Computed values

When chalcopyrite copper aluminium diselenide (gap: HSE06, wavelength: 193, period: 100, width: 30, height: 200) is calculated with Meep, on r²SCAN with the gap of HSE06, the WGP ER (λ = 193 nm) is 43.6 dB and the wire grid polarizer transmission (193 nm) is 8 %. When VSc<sub>3</sub>O<sub>6</sub> in R-3, #148 is calculated with Meep, on r²SCAN+U with the gap of HSE06, the WGP ER (λ = 193 nm) is 5.2 dB and the wire grid polarizer transmission (193 nm) is 66 %. We ran Meep, on r²SCAN+U with the gap of HSE06 on MnSr<sub>2</sub>SbO<sub>6</sub> in I4/m, #87 and found that its WGP ER (λ = 193 nm) is 28.5 dB and its wire grid polarizer transmission (193 nm) is 29 %. We ran Meep, on r²SCAN on OsZnSr<sub>2</sub>O<sub>6</sub> in P2<sub>1</sub>/c, #14 (gap: HSE06, wavelength: 193, period: 100, width: 30, height: 150) and found that its WGP ER (λ = 193 nm) is 27.4 dB and its wire grid polarizer transmission (193 nm) is 31 %. We ran an index that was given by hand on Ag<sub>2</sub>KAs<sub>2</sub> in I4/mmm, #139 (gap: HSE06, wavelength: 193, period: 100, width: 30, height: 150) (remark: with an index that was given by hand) and found that its WGP ER (λ = 193 nm) is 19.2 dB, its wire grid polarizer transmission (193 nm) is 27 %, its 193 nm refractive index (RI) of the film is 1.58 and its k<sub>film</sub>(193 nm) is 1.61. We ran Meep, on r²SCAN with the gap of HSE06 on calcium scandate (CaSc<sub>2</sub>O<sub>4</sub>) in Cmce, #64 and found that its WGP ER (λ = 193 nm) is 4.0 dB and its wire grid polarizer transmission (193 nm) is 70 %. When V<sub>8</sub>O in P-1, #2 is calculated with Meep, on r²SCAN+rVV10, the WGP ER (λ = 193 nm) is 11.9 dB and the wire grid polarizer transmission (193 nm) is 30 %. We ran Meep, on r²SCAN with the gap of HSE06 on SmBa<sub>2</sub>SbO<sub>6</sub> in Fm-3m, #225 and found that its WGP ER (λ = 193 nm) is 1.6 dB and its wire grid polarizer transmission (193 nm) is 83 %.